First-principles data

Calculations on ordered Ba0.5Sr0.5MgSe0.5S1.5 (space group #25) with r2SCAN+D3(BJ) yield a ΔE_f of -2.05 eV per atom.

Calculations on RuPdZnGa (space group #47) with r2SCAN yield a ΔE_f of -0.45 eV per atom.

With PET-OMat-S (machine-learned potential), we obtain for MnCuGa (space group P63/mmc) a ΔE_f of -0.08 eV per atom.

Calculations on BeCdHgZnS4 (space group Pm) with HSE06 yield a ΔE_f of -0.74 eV per atom.